Within MACE-MPA-0 (machine-learned potential), Cr2TiZr2N5 (R3m, no. 160) is found to have a formation energy of -1.17 eV per atom.